Within r²SCAN+rVV10, Hf1 Si1 Te4 (space group Cmc2$_1$, no. 36) is found to have a calculated E$_P$ at the smallest direct gap of 0.05 eV and a calculated energy of the absorption threshold above the fundamental gap of 0.45 eV.

Within r²SCAN+D4, Br1 F4 N1 O2 (space group C2/m, no. 12) is found to have a volume of 14 Å³/atom.

I2 O2 Sr3 (space group C2/m, no. 12) was studied in DFT (r2SCAN), where its r2SCAN electronic dielectric constant equals 3.65.

Within DFT (r2SCAN), intermetallic LaZnIn$_2$Al (space group I4mm, no. 107) is found to have an ω$_{max}$(Γ) without LO-TO splitting of 335 1/cm, a frequency of the lowest-lying optical mode of 59 1/cm and a La vibrational wavenumber (in phase with its own images) of 80 1/cm.

Within hybrid DFT (HSE06), H2 La1 Na1 O3 (space group P$\bar{1}$, no. 2) is found to have a formation energy per atom of -2.1 eV atom⁻¹.

Within DD-r²SCANH with spin-orbit coupling, Cs2 Li1 P1 S4 (space group Imm2, no. 44) is found to have a DD-r2SCANH minimum direct gap minus fundamental gap of 0.00 eV.

Within the learned potential PET-MAD, at its own relaxed structure and not DFT's, intermetallic TiNb (space group P4/mmm, no. 123) is found to have a mean atomic volume of the MLFF-optimized structure of 17.51 Å³/atom, a formation energy ΔE$_f$ with structures relaxed and evaluated by a machine-learned interatomic potential of 0.084 eV atom⁻¹ and a MLIP energy above competing phases (MLIP-relaxed structures) of 84 meV per atom.

rubidium silver zinc telluride (RbAgZnTe$_2$) (space group P2$_1$/c, no. 14) (temperature: 300) was studied in r²SCAN+rVV10, where its r2SCAN Boltzmann-transport lattice thermal conductivity κ$_l$ along the best-conducting direction at room temperature equals 0.55 W/m-K, its κ$_L$ (avg., isotopically pure, 300 K, r2SCAN-BTE) equals 0.49 W/m-K, its τ$_{4ph}$⁻¹/τ$_{tot}$⁻¹ for heat-carrying modes (r2SCAN-BTE, T = 300 K) equals 12 % and its mean free path above which phonons carry half of the heat at room temperature (Boltzmann transport, r²SCAN) equals 18.1 nm.

Ca6 N1 P3 (space group R3, no. 146) was studied in DFT (r2SCAN), where its volume equals 25 Å³/atom.

Ge1 Mg3 Se4 (space group R3m, no. 160) was studied in r²SCAN+rVV10, where its volume equals 21 Å³/atom.

La2GeI2 (space group R-3m) (temperature: 300, bands: hse06, carriers: holes, doping: 19) was studied in perturbation theory (r²SCAN), where its high-frequency dielectric constant used as input to AMSET equals 10.6.

Within r²SCAN+rVV10, SnWO4 (space group P213) is found to have a frequency of the lowest Γ-point optical mode of 57 1/cm, a highest optical phonon frequency for q → 0 including the nonanalytic term of 973 1/cm and a lowest principal static relative permittivity of 15.36.